Calculations on the reaction [C5H9O2]* + Mo(CO)6 → [C5H9O2]Mo(CO)5* + CO at a full inhibitor layer of pivalic acid (bound by tBuCOOH + OH* → C5H9O2* + H2O; 2.8 per nm²) on amorphous SiO2 with 4.1 OH per nm² (1.45 nm² cell) with rev-vdW-DF2//r²SCAN+rVV10 (remark: not checked against measurements; one patch of a glass that a learned potential made; the slab has a lower form) yield an energy of the transition state with respect to the separated reactants of 1.00 eV, a barrier height measured from the adsorbed state of 1.48 eV, a reaction energy from the separated reactants to the adsorbed products of 0.69 eV and a net reaction energy with reactants and products at infinite separation of 0.68 eV.